Computed values

Formula	Case	Functional	Remark	Calculated mean energy of the lowest majority-spin impurity band in the gap (above the valence band edge) [eV]	Calculated bottom of the lowest majority-spin impurity band in the gap (above the valence band edge) [eV]	Calculated top of the lowest majority-spin impurity band in the gap (above the valence band edge) [eV]	Filling of the lowest majority-spin impurity band in the gap [%]	Share on Sb of the lowest majority-spin impurity band in the gap [%]	Share on Sb's neighbors of the lowest majority-spin impurity band in the gap [%]
MgZnO2 (Pmc21) with Sb on 12.5% of the Zn sites (2.6×10²¹ cm⁻³)	ordered alloy, periodic array of neutral dopants, at the undoped r2SCAN lattice, site symmetry m, no spin-orbit coupling	HSE06 on r2SCAN geometries	not checked against measurements; the host is distorted throughout the cell; another form is close in energy, and other methods may prefer it	1.32	0.98	1.39	100	26	61